1. 2H-WTe2 in P63/mmc, sheet, 2 layers: SCAN conduction band minimum below the vacuum level 3.64 eV